rev-vdW-DF2 run on Hf2SnSe6 (C2/m), +5.4% shear strain between [010] and [100] finished: total energy per atom referenced to zero strain = 4.647 meV per atom, shear stress = 1.049 GPa